tin on the zinc site with added hydrogen near the interface of a-Al2O3 on a-InGaZn4O7 (2.3 Å into the a-InGaZn4O7 from interface 1) was studied in r²SCAN (remark: one site in one model; one charge is only metastable; the glass itself may hold the carrier; the same calculation in HSE06 missed its lab check), where its (+3/+1) charge transition level above the VBM of amorphous InGaZn4O7 equals 1.71 eV.